compound, symmetry, functional, net magnetization [Bohr magnetons per atom]
hexagonal niobia, P6_4, r2SCAN, 0.00